First-principles data

| Formula | Symmetry | Case | Method | Remark | Result |
|---|---|---|---|---|---|
| a-Ru₆₀Ta₁₅N₂₅ | - | rapidly cooled from the liquid state | r²SCAN on PBEsol geometries | its elements have begun to separate, so it may depend on the cell's size; a learned potential made the glass | rough share of the projected density of states at the Fermi level (on Ru) 88 %; rough share of the projected density of states at the Fermi level (on Ta) 9 %; rough share of the projected density of states at the Fermi level (on N) 4 % |
| Ir | Fm-3m | randomly placed Nb atoms on Ir sites, 12.0 per 100 lattice sites | r²SCAN on PBEsol geometries | - | rough share of the projected density of states at the Fermi level (on Ir) 92 %; rough share of the projected density of states at the Fermi level (on Nb) 8 % |